{"formula": "Ga on Hf's site near the interface of amorphous HfO2 on amorphous InGaZnO4", "case": "0.6 Å into the amorphous HfO2 from interface 2, at a site bonded to 8 O", "xc": "DFT-r2SCAN", "remark": "one site in one model; the glass itself may hold the carrier; involves a charge at which the stack's own anions bond to each other; the same calculation in HSE06 missed its lab check", "defect level (+1/-1) above EV of a-InGaZnO₄ [eV]": 0.67}
{"formula": "reaction Ir(C2H4)2(acac)* → Ir(CH3C(O)CC(CH3)O)(C2H4)2* + H* on Ir(211) precovered with 5.5 H per nm²", "case": "1.82 nm² cell, acac: acetylacetonate", "xc": "rev-vdW-DF2", "breaking C-H bond distance at the TS [Å]": 1.53, "rigid-slab imaginary frequency at the first-order saddle point, given as a positive number [cm-1]": 852, "q_Bader(ads) at the TS [e]": 0.07, "ZPE correction to the forward barrier [eV]": -0.17}
{"formula": "second intermediate in the aqueous cleavage of the Si-Sb bond of SiH2(OH)-SbH2 (a cluster model of antimony-doped silicon) by HF2⁻ with NH4⁺", "case": "3 further explicit waters, etchant at 1 mol/L, its parts already together, associative path; at this point: with the bond broken and a new group on the center", "xc": "ωB97M-V/SMD//B3LYP-D4", "Wiberg bond order (WBO) of the silicon–antimony bond to the leaving group": 0.06, "partial charge on the central Si from IAO population analysis [e]": 1.43, "IAO partial charge of the leaving antimony atom [e]": -0.59, "Si-F WBO (newly formed bond)": 0.61}
{"formula": "aq. HO₂⁻ oxidation of Si(GeH₃)(OH)F-GeH₃ (Si-Ge bond, cluster model for SiGe)", "case": "stepwise oxidation mechanism, 3 additional explicit waters, etchant concentration 1 mol/L", "xc": "r²SCAN-D4/SMD//B3LYP-D4", "remark": "this method missed its lab check; ωB97M-V's barriers for Ge and SiGe are far above those from measured etch rates", "maximum Gibbs energy rise from the reactants or any minimum to a later transition state at 25 °C [kJ mol⁻¹]": 40.6, "log10 k (Eyring, per bond, k in s⁻¹, 25 °C, 1 M etchant)": 5.7}
{"formula": "Zn(C₂H₅)₂ on Pt(111)", "xc": "rev-vdW-DF2", "remark": "some starts fell apart, so it may be short-lived", "ΔZPE of adsorption [eV]": -0.02, "net atoms-in-molecules (AIM) charge of the adsorbate [e]": 0.53, "ΔΦ upon adsorption (1 adsorbate per 1.29 nm²) [eV]": -0.89, "largest harmonic frequency of the adsorbed species [cm-1]": 3046}
{"formula": "otherwise H-passivated 4H-SiC(0001) surface with bilayer-high steps", "case": "reaction GeH4(g) → GeH3* + H* (dissociative adsorption) at two neighbouring atoms of a step's edge (bare C and bare C), 2.62 nm² slab cell", "xc": "rev-vdW-DF2//r²SCAN+rVV10", "remark": "r2SCAN+rVV10 missed its lab check on barriers; a spin crossing wasn't calculated; its electronic state is in doubt; the saddle covers only part of the step", "Ea (relative to the adsorbed state) [eV]": 0.06, "transition state energy with respect to the isolated reactants [eV]": -0.16, "reverse reaction barrier [eV]": 3.52, "overall energy barrier (largest rise from any state to a later one) [eV]": 0.06}
{"formula": "the gas-phase protolysis Si(OCH3)(OH)3 + H2O → Si(OH)4 + CH3OH", "xc": "PW6B95-D3(BJ)//ωB97X-D3(BJ)", "remark": "the same calculation in ωB97M-V missed its lab check on activation energies", "enthalpic barrier at 298 K from infinitely separated reactants along the singlet reaction path [kJ mol⁻¹]": 73.1}
{"formula": "reaction Rh(MeCp)(chd)* → Rh(cyclo[CH2CHCHCHCHCH])(MeCp)* + H* on Rh(211) precovered with 7.9 O per nm²", "case": "1.78 nm² cell, chd: 1,3-cyclohexadiene", "xc": "RPBE//rev-vdW-DF2", "remark": "the layer rearranges into a higher form than its reference, and a lower one may exist; an adsorbate's ring lies on the surface, and has nearly left its metal; the surface itself rearranges; the reactant is unbound in this method, so this means little", "activation barrier relative to the adsorbed reactant [eV]": 1.85}
{"formula": "Os", "sg": "P6₃/mmc, #194", "case": "unsupported 1.08-nm-thick nanosheet with (0001) faces, made, 5 atomic layers thick, top surface covered by an ordered fluorine overlayer at 7.7 atoms nm⁻²", "xc": "RPBE on rescaled r²SCAN geometries", "remark": "this method missed its lab check on elements' work functions", "average work function of the top and bottom surfaces [eV]": 5.93}
{"formula": "amorphous Ga-Zn-O with Ga:Zn = 1:5", "case": "H atom (neighbours Ga at 1.62 Å (which has 3 O), Zn at 1.90 Å (3 O); nearest O at 2.78 and 2.78 Å) at an O vacancy holding one H (charge -1; as H on metal; the missing O was bonded to 2 Ga and 1 Zn; nearest metals Ga at 1.6 Å, Zn at 2.0 Å, Ga at 2.9 Å, Zn at 3.0 Å and Zn at 3.3 Å)", "xc": "DFT-r2SCAN", "remark": "such values missed their lab check, which had only other elements; a learned potential made the glass; metals trap two of the electrons, and in HSE06 such forms are almost never as stable as charge +1", "nuclear quadrupole coupling constant C_Q of ²H [MHz]": 0.063, "EFG asymmetry parameter η": 0.29}
{"formula": "gaseous PMe2Ph", "case": "name: dimethyl(phenyl)phosphine", "xc": "binary-encounter-Bethe (BEB) theory on Hartree-Fock orbitals with an ωB97M-V threshold", "remark": "this method missed its lab check", "maximum total electron-impact ionization cross section [Å²]": 21.9}
{"formula": "surface reaction CH₃CH(CH₃)NH_ads → CH₃CH(CH₃)N_ads + H_ads on NiSi(010) terminated by both Ni and Si atoms (axis convention b < a < c)", "xc": "r²SCAN+rVV10//rev-vdW-DF2", "remark": "the same calculation in rev-vdW-DF2 missed its lab check", "activation barrier relative to the adsorbed reactant [eV]": 1.16}
{"formula": "cubic Y₂O₃", "case": "Ge-Al pair (Ge(Y)–Al(Y)), charge -1, Y position with CN 6 and d(Y–O) = 2.25–2.33 Å, plus Y position with CN 6 and d(Y–O) = 2.28 Å", "xc": "DFT-r2SCAN", "remark": "such values missed their lab check, which had only other elements", "Y 3d XPS binding energy shift from the pristine host (initial-state approximation, one atom 2.8 Å away from the defect center) [eV]": -0.15, "Y 3d XPS binding energy shift from the pristine host (initial-state approximation, one atom 3.2 Å away from the defect center) [eV]": -0.46, "Y 3d XPS binding energy shift from the pristine host (initial-state approximation, one atom 4.7 Å away from the defect center) [eV]": -0.22, "initial-state Y 3d BE shift vs. pristine bulk (one atom at 4.9 Å from the defect center, lower-valued of 2 distinct environments there) [eV]": -0.60, "initial-state Y 3d core-level binding energy shift relative to the pristine crystal for an atom 4.9 Å from the defect center (higher value of 2 inequivalent site types at that distance) [eV]": -0.35, "Y 3d XPS binding energy shift from the pristine host (initial-state approximation, one atom 5.4 Å away from the defect center) [eV]": -0.18}
{"formula": "thermal ALD of ZrSi2 on Si-terminated ZrSi2(021) (axes c < a < b) from Zr(N(CH3)2)4, then Si2Cl6, then H2", "case": "doses: 10 Pa for 2 s then 100 Pa for 10 s then 100 Pa for 10 s, with 5 s purges", "xc": "a mean-field microkinetic model on rev-vdW-DF2 (worse than guessing on published processes)", "remark": "this model missed its lab check; growth from the precursor alone may be false; the model has no sink for the precursor's carbon, so any that stays limits growth; no growth of ZrSi2, with solid ZrN favoured; that may be false, as this functional puts deposition too far uphill", "net Si deposition per ALD cycle at 100 °C [atoms/nm²]": 0.00, "net Zr deposition per ALD cycle at 100 °C [atoms/nm²]": 0.00}
{"formula": "Rh/Au(111) (single adatom, B step, triangular microfacet)", "xc": "transition-state theory on PBEsol with r²SCAN+rVV10's prefactor", "remark": "the same calculation in r2SCAN+rVV10 missed its lab check on barriers; the adatom is metastable, as it's lower once it enters or rearranges the surface; functionals disagree on its spin; only a scale, as the barrier is under 3 kT", "terrace hopping rate per path at 400 °C [s⁻¹]": 1.8e+11}
{"formula": "F⁻-mediated splitting of Ti(OH)F₂-OTi(OH)₃ (TiO₂ model cluster) at its Ti–O bond under aqueous conditions", "case": "with 3 extra explicit water molecules and 1 M etchant, route where the new group first attaches to the metal", "xc": "ωB97M-V/SMD//B3LYP-D4", "remark": "this method missed its lab check; the change with temperature is unreliable; the metal has fewer neighbors than in many solids, so may react far more easily than its film; the metal may hold too few waters; ωB97M-V's barriers on metals are below measured ones; forms with a further bridge, which can be much lower, were left out", "maximum Gibbs energy rise from the reactants or any minimum to a later transition state at 80 °C [kJ mol⁻¹]": 42.4, "log10 k (Eyring, per bond, k in s⁻¹, 80 °C, 1 M etchant)": 6.6}